Calculated properties

compound; space group; system; method; remark; EA [eV]; measured
W2MoS4Se2; Cm; sheet, 1 layer; HSE06@PBE; -; 3.37; -
S2 Se1 Zn3(11-20) surface; R3m; 5.8 Å film; DFT-PBEsol; -; 3.51; -
As1 In3 P1 Sb1(11-20) surface; P3m1; 4.4 Å film; DFT-PBEsol; -; 3.67; -
trigonal tellurium(0001) surface; -; 6.0 Å film; DFT-PBEsol; -; 4.88; Te (P3121): electron affinity = 4.6 eV
boron nitride; P-6m2; ultrathin sheet, 4 layers; vdW-DF-cx; doubtful; 1.90; BN (cubic, F-43m): electron affinity = -0.3 eV
β-lithium gallate(100) surface; -; 8.1 Å film; DFT (LDA); -; 4.06; -
Al1 As4 Ga3(010) surface; Cm; 10.2 Å film; HSE06@PBE; -; 3.97; -
O4 Sn3 Zn1; I4mm; ultrathin sheet, 2 layers; B3LYP; doubtful; 3.01; -